DFT results

[optB88-vdW] HfZrCl8 (P2): ΔEf = -2.21 eV atom⁻¹
[MACE-MPA-0 (machine-learned potential)] Fe3PtNi2 (C2/m, no. 12): ΔEf = -0.11 eV atom⁻¹
[LAK] HfZrSi2Se2 (Imma, no. 74) (remark: doubtful: it includes the strain energy of another functional's geometry): ΔEf = -0.98 eV atom⁻¹
[rev-vdW-DF2] Ge3SnSi2N8 (Pm, no. 6): ΔEf = -0.27 eV atom⁻¹
[PW91] TaNb2Ru9 (P-3m1, no. 164) (remark: doubtful: it includes the strain energy of another functional's geometry): ΔEf = -0.14 eV atom⁻¹
[r²SCAN+D3(BJ)] TiPtSe2Te2 (Pm): ΔEf = -0.69 eV atom⁻¹
[r²SCAN+D3(BJ)] ε-lutetium sulfide (remark: doubtful: it includes the strain energy of another functional's geometry): ΔEf = -2.41 eV atom⁻¹
[DFT-LDA] BiRuO3 (R3c, no. 161) (remark: doubtful: it includes the strain energy of another functional's geometry): ΔEf = -1.21 eV atom⁻¹
[PBE+D3(BJ)] BiSbTe3 (P2_1/m, no. 11), two-dimensional structure, thickness 1 layer: ΔEf = -0.08 eV atom⁻¹
[MACE-MPA-0 (machine-learned potential)] BaPbTiSnO6 (F-43m, no. 216): ΔEf = -2.38 eV atom⁻¹
[r²SCAN] InGaB2N4 (Pm, no. 6) (remark: doubtful: it includes the strain energy of another functional's geometry): ΔEf = -0.33 eV atom⁻¹
[GGA-PBEsol] PtNiGeSi (Pmn2_1, no. 31): ΔEf = -0.52 eV atom⁻¹
[GGA-PBE] zinc blende silicon carbide: ΔEf = -0.27 eV atom⁻¹; vs experiment: formation enthalpy -0.338 eV/atom (β, cubic, 298 K)
[GGA-PBEsol] Y2Sc2AlInN6 (C2): ΔEf = -1.62 eV atom⁻¹
[PET-OMat-S (machine-learned potential)] CrCoS2Br2, two-dimensional structure: ΔEf = -0.63 eV atom⁻¹
[DFT-LDA] Cu2MnSiS4 (Pmn21) (remark: doubtful: it includes the strain energy of another functional's geometry): ΔEf = -0.57 eV atom⁻¹
[GGA-PBEsol] MoPt (Pmma) (remark: doubtful: it includes the strain energy of another functional's geometry): ΔEf = -0.34 eV atom⁻¹
[r²SCAN+D3(BJ)-ATM] strontiofluorite (strontium fluoride): ΔEf = -4.28 eV atom⁻¹; vs experiment: formation enthalpy -1217.1 kJ/mol (298 K)
[rSCAN] CdIn2SeS3 (P1, no. 1) (remark: doubtful: it includes the strain energy of another functional's geometry): ΔEf = -0.76 eV atom⁻¹
[GGA-PBE] Sc2AlInO6 (Cm): ΔEf = -2.79 eV atom⁻¹
[GGA-PBE] Pb2OFCl (Cmme, no. 67): ΔEf = -1.58 eV atom⁻¹
[GGA-PBEsol] Cd2Bi2S4IBr (Cm, no. 8): ΔEf = -0.59 eV atom⁻¹
[DFT-LDA] c-boron nitride: ΔEf = -1.60 eV atom⁻¹; vs experiment: formation enthalpy -266.1 kJ/mol (cubic (c-BN), 298 K)
[GGA-PBEsol] GaAl4As3Sb2 (R3m): ΔEf = -0.24 eV atom⁻¹